With HSE06 on r²SCAN geometries, we obtain for an O atom (bonded to 2 In and 1 Zn; 3.44 Å from the defect) at an O vacancy (charge +2; the missing O was bonded to 3 In; nearest metals In at 2.3 Å, In at 2.5 Å, In at 2.7 Å, In at 3.2 Å and Ga at 3.5 Å) in amorphous InGaZnO4 (cooled at 270 K/ps) (remark: such values missed their lab check; a learned potential made the glass) a nuclear quadrupole coupling constant C_Q of ¹⁷O of 5.03 MHz.